gaseous Mo(OAc)3⁺, triplet, cation of: tris(acetato)molybdenum; ωB97X-D3(BJ); shortest Mo–O bond length (central atom to ligand): 1.969 Å; longest Mo(center)–O(ligand) distance: 2.131 Å; minimum bond angle θ(O–Mo–O): 63 °; largest oxygen–molybdenum–oxygen bond angle: 165 °
gaseous MoO2(Me-amd)2⁺, doublet, cation of: bis(N,N'-dimethylacetamidinato)dioxomolybdenum; ωB97X-D3(BJ); shortest Mo–O bond length (central atom to ligand): 1.664 Å; longest Mo(center)–O(ligand) distance: 1.674 Å; shortest Mo–N bond length (central atom to ligand): 2.026 Å; longest Mo(center)–N(ligand) distance: 2.506 Å; minimum bond angle θ(N–Mo–N): 54 °; largest nitrogen–molybdenum–nitrogen bond angle: 143 °
gaseous MoO2(NEt2)⁺, singlet, cation of: (diethylamido)dioxomolybdenum; ωB97X-D3(BJ); shortest Mo–O bond length (central atom to ligand): 1.654 Å; longest Mo(center)–O(ligand) distance: 1.667 Å; interatomic distance d(Mo-N): 1.859 Å; θ$_{min}$(N–Mo–O): 106 °; max. bond angle N-Mo-O: 107 °; θ_O-Mo-O: 110 °
gaseous MoO(acac), name: (acetylacetonato)oxomolybdenum; ωB97X-D3(BJ) (remark: a ground state's spin is unsure); shortest Mo–O bond length (central atom to ligand): 1.659 Å; longest Mo(center)–O(ligand) distance: 1.998 Å; minimum bond angle θ(O–Mo–O): 91 °; largest oxygen–molybdenum–oxygen bond angle: 135 °
gaseous Mo(OEt)5; PBE0-D3(BJ); min. d(Mo-O) (central atom–ligand): 1.845 Å; longest center-to-ligand Mo-O distance: 1.926 Å; IAO net atomic charge on the central molybdenum atom: 1.74 e; net atomic charge of the central molybdenum atom by Bader partitioning: 2.59 e
gaseous MoO2(OMe)⁺, singlet, cation of: methoxodioxomolybdenum; ωB97X-D3(BJ); shortest Mo–O bond length (central atom to ligand): 1.647 Å; longest Mo(center)–O(ligand) distance: 1.783 Å; minimum bond angle θ(O–Mo–O): 106 °; largest oxygen–molybdenum–oxygen bond angle: 110 °
gaseous MoO(OMe)2⁻, doublet, anion of: dimethoxooxomolybdenum; ωB97X-D3(BJ); shortest Mo–O bond length (central atom to ligand): 1.693 Å; longest Mo(center)–O(ligand) distance: 1.950 Å; minimum bond angle θ(O–Mo–O): 116 °; largest oxygen–molybdenum–oxygen bond angle: 122 °
gaseous MoOCl(OMe), name: chloro(methoxo)oxomolybdenum; ωB97X-D3(BJ); shortest Mo–O bond length (central atom to ligand): 1.654 Å; longest Mo(center)–O(ligand) distance: 1.866 Å; interatomic distance d(Mo-Cl): 2.289 Å; θ$_{min}$(Cl–Mo–O): 115 °; max. bond angle Cl-Mo-O: 117 °; θ_O-Mo-O: 128 °